DFT results

1. Na$_{2}$TeBr$_{3}$Cl$_{3}$ (No. 8): DFT-r2SCAN average of the 12 shortest interatomic distances from the Na site 3.689 Å